Calculated properties

Compound & Space group & System & Theory & Remark & Result \\
\hline
amorphous SiO2 with 4.1 OH per nm² & - & etch step (*O)3SiF + HF(g) → (*O)2SiF2 + *OH (HF breaking the Si-O back bond), at a site where one Si atom starts bonded to F at 1.58, O at 1.60, O at 1.61, O at 1.63 Å, 1.45 nm² cell & rev-vdW-DF2//r2SCAN+rVV10 & not checked against measurements; one patch of a glass that a learned potential made; one site of one small amorphous model; the reference surface relaxed to a lower form; the surface is metastable, as it has a lower form & reactant adsorption energy before reaction (negative means binding) -0.43 eV; product energy with respect to the separated reactants -1.30 eV \\
amorphous mixed oxide of indium, gallium and zinc in the atomic proportions 5:1:3 & - & O atom (bonded to 3 In; to 3 In and 1 Ga without the defect; 3.08 Å from the defect) at an O vacancy (charge +2; the missing O was bonded to 3 In and 1 Zn; nearest metals In at 2.3 Å, In at 2.7 Å, Zn at 2.7 Å, In at 2.8 Å and In at 3.4 Å) & DFT (r2SCAN) & such values missed their lab check; a learned potential made the glass; includes a lasting rearrangement of the glass & ¹⁷O quadrupole coupling C_Q (eQV_zz/h) 4.60 MHz; η (EFG) 0.89 \\
HfO2 & Pca21 & Re_Hf, at the chemical-potential limit giving the lowest formation energy, Δμ(Re) = 0 eV, Δμ(Hf) = -6.41 eV (elemental references) & r2SCAN with HSE06 band edges & not checked against measurements & formation energy in the -3 charge state with the Fermi level at the valence band maximum 15.34 eV; midgap formation energy 1.64 eV \\
low-density a-InGaZnO4 model with ρ = 4.75 g·cm⁻³ & - & Zn atom (neighbours O at 1.89, 1.91 and 1.93 Å; nearest metal In at 3.22 Å; 3.29 Å from the defect) at interstitial H (charge +1; as a hydroxyl; nearest metals Zn at 2.4 Å, Ga at 2.5 Å, Zn at 2.7 Å, Zn at 3.3 Å and Zn at 3.3 Å) & LAK on r2SCAN geometries & such values missed their lab check; a learned potential made the glass; includes a lasting rearrangement of the glass & ⁶⁷Zn NQCC (C_Q) 50.6 MHz; η (EFG) 0.17 \\
GaN & P63mc & Ni_Ga at an (a+c)-type threading mixed dislocation, Burgers vector b = 1/3⟨11-23⟩, ξ ∥ [0001], glide plane (1-100), most stable core structure found, defect spacing of 10.4 Å along the dislocation line & dielectric-dependent r2SCAN hybrid on r2SCAN geometries & the same calculation in r2SCAN missed its lab check in Si; may not be converged with the cell's size & Eb to the dislocation (q = 0, Eb > 0 attractive) 1.32 eV \\
otherwise clean Si(001)-2×1 & - & band of the Ge-Cl stretch of Cl bonded to Ge (one mode per cell) at the reacting site before the step H* + Cl* → HCl(g) (at the two atoms of one dimer (Si-H and Ge-Cl)), 2.4 nm² cell & DFT (PBEsol) & not checked against measurements & out-of-plane IR intensity per cell 16 km/mol \\
cyclo[CH(SiH2)CHCHCHCH]* ⟶ (Cp)* + SiH2* on Mo3Si(110) with Si termination & - & - & harmonic transition-state theory on RPBE//rev-vdW-DF2 & - & log10(k1/s⁻¹), forward step, T = 200 °C 11.3; log10(k1/s⁻¹), forward step, T = 300 °C 11.7; log10(k1/s⁻¹), forward step, T = 400 °C 12.0; log10 of the site-normalized backward rate constant in s⁻¹ at unit coverages, 300 °C 9.5 \\
gaseous Sn(CH2tBu)Cl3 & - & name: trichloro(neopentyl)tin & r2SCAN-D4//ωB97X-D3(BJ) & not checked against measurements & vertical IP 9.83 eV; E(neutral) − E(anion) with both at the neutral equilibrium geometry 0.37 eV; adiabatic electron affinity Eea 1.84 eV; anion VDE 3.16 eV \\
single Ge_Mo defect on a site 0.7 Å under the stepped (321) surface of Mo & - & - & BEEF-vdW on rescaled rev-vdW-DF2 geometries & the same calculation in rev-vdW-DF2 missed its lab check on pure metals & substitutional energy of Ge at the Mo site (μ_Ge and μ_Mo from the pure solids) -1.38 eV; E_segr from a like site at 4.0 Å depth to this site (negative if exothermic) -1.54 eV \\
layered hexagonal (held flat) ZnO with Mg on 16.7% of the cation sites & - & clamped to the wurtzite phase's (0001) plane at -3% biaxial strain, one quasi-random Zn40Mg8O48 cell & DFT (r2SCAN) & not checked against measurements & energy difference from the wurtzite film, E − E_film(wurtzite) 366.7 meV per formula unit \\
a-Si3N4 with an areal density of 4.3 per nm² for NH2 and 4.3 per nm² for NH & - & reaction [C6H5S]* + Mo(CO)6 → [C6H5S]Mo(CO)5* + CO at a full inhibitor layer of benzenethiol (bound by PhSH + NH2* → C6H5S* + NH3; 3.4 per nm²), lateral cell area 1.16 nm², under 10 Pa of gas & transition-state theory on rev-vdW-DF2//r2SCAN+rVV10 & not checked against measurements; an unconfirmed saddle; its edge-sharing tetrahedra may be unusually reactive; one patch of a glass that a learned potential made; the separated products may be too high; the slab has a lower form; with estimated vibrations & log10 of the site-normalised net rate (s⁻¹) at 150 °C, parallel reactions not considered -30.1; log10 of the site-normalised net rate (s⁻¹) at 250 °C, parallel reactions not considered -24.4; log10 of the site-normalised net rate (s⁻¹) at 350 °C, parallel reactions not considered -20.5 \\
Ru interstitial in hydrogenated amorphous silicon nitride (a-SiN:H, 20 at.% H) & - & charge state -1, averaged over the lowest-energy site in each cell & DFT (r2SCAN) & the glass is a bond-switching model & net atomic charge of Ru from Bader analysis -0.23 e; total magnetic moment 1 μB \\
reaction Ru(chd)(CO)3* → Ru(cyclo[CH2CHCHCHCHCH])(CO)3* + H* on Ru(0001) precovered with 7.5 O per nm² & - & 1.59 nm² cell, chd: 1,3-cyclohexadiene & harmonic transition-state theory on r2SCAN+rVV10//rev-vdW-DF2 & the same calculation in rev-vdW-DF2 missed its lab check on clean surfaces' barriers; may be too fast, as any rise to the separated fragments isn't counted & log10(k1/s⁻¹), forward step, T = 200 °C 4.4; log10(k1/s⁻¹), forward step, T = 300 °C 6.2; log10(k1/s⁻¹), forward step, T = 400 °C 7.5; log10 γ (reaction probability per gas-phase collision with the surface, no blocking by the layer, 300 °C) 0.0 \\
Co(CH2CHCH2)(CO)3* dissociation into Co(CO)3* and CH2CHCH2* on the Al/Co-terminated CoAl(110) surface & - & - & RPBE//rev-vdW-DF2 & this method puts whole depositions too far uphill & reaction energy relative to isolated adsorbed species, without coadsorbate interactions -2.49 eV \\
gas-phase reaction AlH2(N(CH3)2) → AlH3 + CH3NCH2 & - & - & transition-state theory on ωB97M(2)//PBE0-D3(BJ) with Lindemann falloff & the same calculation in ωB97M-V missed its lab check on main-group rates; the saddle lies below the separated products & lg(k/s⁻¹) at 300 °C in 100 Pa of N2 -1.7 \\
amorphous mixed oxide of indium, gallium and zinc in the atomic proportions 3:1:1 & - & Zn atom (bonded to 3 O; to 4 O without the defect; 2.00 Å from the defect) at an O vacancy (charge 0; the missing O was bonded to 1 In and 3 Zn; nearest metals In at 1.2 Å, Zn at 2.0 Å, Zn at 2.4 Å, Zn at 2.8 Å and Zn at 3.3 Å) & LAK on r2SCAN geometries & such values missed their lab check; a learned potential made the glass & ⁶⁷Zn NQCC (C_Q) 20.6 MHz \\